Calculated properties

At the r2SCAN level, orthorhombic CaPd5Ga2 intermetallic (Immm, no. 71) shows an ε_2^inter(0.5 eV) of 32, an ε_2^inter(0.75 eV) of 30, an ε_2^inter(1 eV) of 37, an ε_2^inter(1.25 eV) of 27, an ε_2^inter(1.5 eV) of 27 and an ε_2^inter(2 eV) of 21.
According to r2SCAN, tetragonal WCrIr2 intermetallic (I4/mmm, no. 139) has an ε_2^inter(0.5 eV) of 76, an ε_2^inter(0.75 eV) of 37, an ε_2^inter(1 eV) of 31, an ε_2^inter(1.25 eV) of 37, an ε_2^inter(1.5 eV) of 36 and an ε_2^inter(2 eV) of 31.